DFT (r2SCAN) gives platinum at an interstitial site in beta-trisilicon tetranitride (net spin 0 μB at charge 0 and 1 μB at charge -1) (remark: one charge is never the lowest (negative U); such barriers missed their lab check, and real ones can be far lower) a classical capture barrier from the configuration-coordinate curves (electron capture at charge 0) of 0.08 eV, a Marcus capture barrier (electron capture at charge 0) of 0.08 eV, a classical capture barrier from the configuration-coordinate curves (hole capture at charge -1) of 1.91 eV and a Marcus capture barrier (hole capture at charge -1) of 1.32 eV. harmonic transition-state theory on rev-vdW-DF2 gives the reaction Ru(chd)(CO)3* → Ru(cyclo[CH2CHCHCHCHCH])(CO)3* + H* on Al-terminated RuAl(100) (chd: 1,3-cyclohexadiene) (remark: this method missed its lab check on barriers; an adsorbed state has a lower form, perhaps behind a barrier; the barrier may be too low, as DFT didn't follow the whole path) a log10 of the forward rate constant in s⁻¹ (200 °C) of 8.2, a log10 of the forward rate constant in s⁻¹ (300 °C) of 9.3 and a log10 of the forward rate constant in s⁻¹ (400 °C) of 10.1. transition-state theory on rev-vdW-DF2//r2SCAN+rVV10 predicts that tricarbonyl(1,3-cyclohexadiene)ruthenium adsorbed on a full inhibitor layer of 3-hexyne (bound by hexyne → C6H9* + ½ H2; 3.2 per nm²) on pristine Ru(0001) (1.57 nm² cell, gas at 10 Pa) (remark: not checked against measurements; with estimated vibrations) has a log10 of the equilibrium fractional coverage by the intact molecule, ignoring reactions (250 °C) of -11.1. CCSD(T)//ωB97X-D3(BJ) predicts that ion-pair production in the gas phase (e + SiH₃(OCH₂CF₃) → SiH₃⁺ + OCH₂CF₃⁻ + e) (remark: not checked against measurements) has a thermochemical threshold energy at 0 K of 10.37 eV. rev-vdW-DF2 predicts that the band of the bend of GeH bonded to three Ge (4 modes per cell) at the reacting site before the step Si2H6(g) → Si2H5* + H* (at two bonded surface atoms (bare Ge and bare Ge)) on H/Ge(110) (H-capped everywhere but the reacting site) (1.4 nm² cell) has a harmonic wavenumber (intensity-weighted mean) of 539 cm-1. transition-state theory on optB88-vdW//r2SCAN+rVV10 predicts that the reaction Hf(NMe2)4 → C8H23HfN4* + H* (by C-H scission; Hf(NMe2)4 = tetrakis(dimethylamido)hafnium) at a full inhibitor layer of butylphosphonic acid (bound by BuPO3H2 → PC4H10O3* + ½ H2; 5.4 per nm²), less one molecule per cell, on bare Cu(111) (1.48 nm² cell, gas at 10 Pa) (remark: not checked against measurements; a surface atom is drawn up, over an unknown barrier; from a constrained structure, not a true saddle; the final products' energy is unknown; the inhibitors move aside, over an unknown barrier; the reference layer relaxed to a lower form; with estimated vibrations) has a log10 of the net rate per site in s⁻¹, ignoring competing reactions (150 °C) of -31.1, a log10 of the net rate per site in s⁻¹, ignoring competing reactions (250 °C) of -26.2 and a log10 of the net rate per site in s⁻¹, ignoring competing reactions (350 °C) of -22.8. DFT (r2SCAN) predicts that interstitial H (charge 0; as H on metal; nearest metals Zn at 1.7 Å, In at 2.1 Å, Zn at 2.6 Å, In at 2.8 Å and In at 3.0 Å) in In-Ga-Zn oxide (amorphous, 2:1:1 metal atomic ratio) (remark: not checked against measurements; a learned potential made the glass; the structure isn't a minimum in HSE06; this form is never the stable one in HSE06) has a standard deviation of the whole ESR pattern from In, Ga and H hyperfine splittings of 18.5 mT, a standard deviation of the whole ESR pattern from In, Ga and H hyperfine splittings (without the nucleus that adds most) of 13.6 mT and a participation ratio of the spin (as a share of a cell of about 170 atoms) of 0.050. hybrid DFT (HSE06) predicts that nickel at an interstitial site in wurtzite gallium(III) nitride (net spin 1 μB at charge +1 and 0 μB at charge 0) (remark: such barriers missed their lab check, and real ones can be far lower) has a Marcus capture barrier (electron capture at charge +1) of 0.00 eV and a Marcus capture barrier (hole capture at charge 0) of 0.74 eV. RPBE//r2SCAN+rVV10 gives the reaction AsH3(g) + CH3* → AsH2* + CH4(g) (exchange with a surface group; the molecule's H atom bonds to the surface group's C atom, and the rest of the molecule stays on the surface) at a surface Ga atom on otherwise clean GaAs(111)A-2×2 (a neighbouring As bears H, 1.66 nm² cell) (remark: not checked against measurements) an adsorption energy before reaction (negative if bound) of 0.00 eV, a reaction energy (from the separated reactants to the separated products) of -0.89 eV, a reaction energy (from the separated reactants to the adsorbed products, before desorption) of -0.79 eV and a desorption energy of the gaseous product of -0.10 eV. RPBE-D3//r2SCAN+rVV10 predicts that SiCl₄ on dried a-SiO₂, free OH density 1.4 × 10¹⁴ cm⁻², with strained, exposed Si (coverage 0.69 per nm², reacted: split into SiCl3 (on O) and Cl (on Si), 1 Si-Cl bond opened) (remark: the same calculation in r2SCAN+rVV10 missed its lab check; one small patch, and a learned potential made the glass; the surface is metastable, as it has a lower form; other products may be lower) has a reactive adsorption energy from the gas (negative if exothermic) of -2.97 eV. ωB97M-V/C-PCM//B3LYP-D4 predicts that the aqueous cleavage of the Hf-O bond of Hf(OH)3-OZr(OH)3 (a cluster model of doped or mixed HfO2) by HF with H3O⁺ (3 further explicit waters, etchant at 1 mol/L, its parts already together, a path on which the metal first binds the new group) (remark: this method missed its lab check; the change with temperature is unreliable; another path, with a much lower barrier, may be taken instead; the metal has fewer neighbors than in many solids, so may react far more easily than its film; the metal may hold too few waters; ωB97M-V's barriers on metals are below measured ones; forms with a further bridge, which can be much lower, were left out) has a log10 of the Eyring rate per bond in s⁻¹ (80 °C, 1 mol/L of preassociated etchant) of -0.6. HISS gives V_O with NH added, near the amorphous SiO₂/amorphous InGaZnO₄ interface (3.3 Å into the amorphous InGaZnO4 from interface 1) (remark: one site in one model; includes a wider rearrangement of the stack; not checked against measurements) a binding energy (positive if bound) relative to a free NH radical (charge +1 before and after) of 2.30 eV, a binding energy (positive if bound) relative to a free NH radical (charge 0 before and after) of 4.09 eV and a binding energy (positive if bound) relative to a free NH radical (Fermi level at the CBM of amorphous InGaZnO4) of 4.09 eV. scalar-relativistic MP2 predicts that a single gas-phase pair of neutral Fe and Os atoms (lowest electronic state found, relative to the separate atoms) (remark: not checked against measurements; lacks spin-orbit coupling, which matters here) has an interaction energy (1 Å apart) of 132.2 eV, an interaction energy (1.1 Å apart) of 76.40 eV and an interaction energy (1.2 Å apart) of 42.64 eV. B2GP-PLYP-D3(BJ)//ωB97X-D3(BJ) gives the gas-phase dissociative ionization e⁻ + ZnMe(SiCl3) → ZnMe⁺ + SiCl3 + 2 e⁻ (remark: not checked against measurements) a thermochemical threshold energy at 0 K of 10.31 eV. rev-vdW-DF2 gives Ir(111) with one top-layer Ir atom replaced by Ta (remark: this method missed its lab check on pure metals) a substitution energy (Ta taken from solid Ta, Ir returned to solid Ir) of -1.99 eV and a segregation energy (from the like site 4.4 Å deep, negative if this site is favored) of 0.25 eV. ωB97M-V//ωB97X-D3(BJ) gives the gas-phase dissociative electron attachment e⁻ + WO2F → WO2 + F⁻ (remark: not checked against measurements; spin-contaminated) a thermochemical threshold energy at 0 K of 2.91 eV. DFT (r2SCAN) gives a Zn atom (bonded to 4 O; 3.25 Å from the defect) at interstitial H (charge -1; as H on metal; nearest metals Zn at 1.7 Å, In at 1.9 Å, Zn at 2.6 Å, Zn at 2.8 Å and Zn at 3.2 Å) in indium zinc oxide (amorphous, 1 In per 3 Zn) (remark: not checked against measurements; a learned potential made the glass; usually not the lowest form at this charge; without the cell's charged background, about 0.2 eV higher per unit of positive charge; with the core hole its sign may differ) an initial-state Zn 1s binding-energy shift (relative to its element's mean in the defect-free film) of 0.00 eV and an initial-state Zn 1s binding-energy shift (relative to the same atom without the defect) of 0.03 eV. DFT (r2SCAN) gives an unsupported (110) film with a thickness of 0.7 nm, made of titanium monoaluminide (space group P4/mmm, no. 123) (indices of the four-atom cell, 5 atomic layers, both faces Al-terminated) (remark: not checked against measurements; magnetic here, unlike the bulk, perhaps spuriously) an excess energy over the bulk crystal (0 K, surplus atoms referred to Al metal) of 0.384 eV/atom and an excess energy per nominal surface area (0 K, surplus atoms referred to Al metal) of 1.35 J/m². PBE0-D3(BJ) on r2SCAN+rVV10 geometries predicts that the reaction Ga-O + H2O → Ga-OH + H-O of one molecule with one Ga-O bond in Ga₂O₃ in non-crystalline form (at one 1.84 Å bond picked as typical, with the attacked Ga bonded to 5 O, and the leaving O to 3 Ga at angles of 99° and 129° to the bond) (remark: barely checked against measurements; a learned potential made the glass; other bonds change too; probably about 0.2 eV too low, to judge by coupled cluster on molecules; the search is unsure in glasses with a metal; the attacked bond doesn't fully break) has a transition-state energy (relative to the free gas and the empty glass) of 1.15 eV. r2SCAN+rVV10 predicts that the reaction Ca-O + H2O → Ca-OH + H-O of one molecule with one Ca-O bond in CaMgSi₂O₆ in non-crystalline form (at one 2.45 Å bond picked for a low transition state and for a low product, with the attacked Ca bonded to 5 O, and the leaving O to 1 Si, 1 Mg and 1 Ca at angles of 98° and 137° to the bond, at the transition state) (remark: a learned potential made the glass; other bonds change too) has a distance from the attacked Ca to the leaving O of 3.16 Å, a distance from the attacked Ca to the molecule's O of 2.25 Å, a distance from the molecule's O to the transferred H of 1.37 Å and a distance from the leaving O to the transferred H of 1.06 Å. r2SCAN+rVV10//PBE0-D3(BJ) predicts that the gas-phase reaction Al(N(CH3)2)3 → AlH(N(CH3)2)2 + CH3NCH2 (remark: not checked against measurements) has a reaction enthalpy at 298 K of 174.3 kJ/mol. ωB97X-D3(BJ) gives gaseous AsBr (name: arsenic monobromide) a Hirshfeld charge on the As atom of 0.10 e, a Hirshfeld charge on the Br atom of -0.10 e, a Hirshfeld spin population on the As atom of 1.77 and a Hirshfeld spin population on the Br atom of 0.23. ωB97X-D3(BJ) predicts that the transition state of the gas-phase protolysis NbBr5 + HCOOH → Nb(HCOO)Br4 + HBr (singlet path) has a magnitude of the imaginary frequency of 27 cm-1 and a total Hirshfeld charge on the first reactant's atoms of 0.10 e. B3LYP-D4/C-PCM with no outer waters predicts that aqueous [Ga(C6H5O2)(H2O)4]²⁺ (octahedral, singlet, ligand bound by 1 phenolic O and 1 phenolic OH, protonated at coordinated phenolic O; ligand, in any protonation state: catecholate) has a highest harmonic wavenumber of 3791 cm-1.